Simulation summary

Crystal; Case; Theory; Remark; Result
zinc-blende GeSi; vanadium-on-Si substitution, ordered structure, charge state -1, 2 unpaired electrons; DFT (PBEsol); from a small supercell, whose images affect the defect strongly; onsite force constant Φ_ii of the vanadium atom along any direction 11.9 eV/Å²
3C-carborundum; vanadium-on-C substitution, q = +3, V displaced from the lattice site on relaxation, similar to a vacancy–interstitial complex; DFT (r2SCAN); -; "on-site IFC of V (softest axis) 25.6 eV/Å²; on-site force constant of V along the intermediate principal axis 31.5 eV/Å²; V self-force constant along the stiffest principal axis 31.5 eV/Å²"